InTe, sheet by DFT-PBEsol => IP 5.05 eV
Sb<sub>3</sub>GaSe<sub>4</sub>Te<sub>2</sub>, sheet, both in-plane lattice constants changed by +3% by PBE0@PBE (remark: doubtful) => IP 5.57 eV